HSE06 gives a substitutional tin impurity at the bismuth site in stibnite-type BiSbSe$_3$ (remark: further charges may be stable) a (+1/−1) transition level above the valence band of 0.48 eV and a (+1/−1) transition level below the conduction band of 0.86 eV.

HSE06 gives Pm on Au's site in AuAlTe2 in Ibam (remark: further charges may be stable; 4f levels left out) a (+2/+1) double donor level above the valence band of 0.98 eV and a (+2/+1) double donor level below the conduction band of 0.42 eV.